r2SCAN+rVV10 run on monoclinic C₃H₁₂BN (borane trimethylamine complex) (space group P2₁/c, monoclinic) finished: stiffness coefficient c11 = 18.5 GPa, stiffness coefficient c12 = 4.0 GPa, stiffness coefficient c13 = 4.9 GPa, stiffness coefficient c22 = 18.6 GPa, stiffness coefficient c23 = 7.2 GPa, stiffness coefficient c33 = 15.6 GPa
DFT (r2SCAN) run on Cu2(SeO3)2·H2O (space group P21/c) finished: stiffness coefficient c44 = 31.4 GPa, stiffness coefficient c55 = 26.4 GPa, stiffness coefficient c66 = 33.1 GPa, stiffness coefficient c15 = -19.0 GPa, stiffness coefficient c25 = -9.2 GPa, stiffness coefficient c35 = -15.2 GPa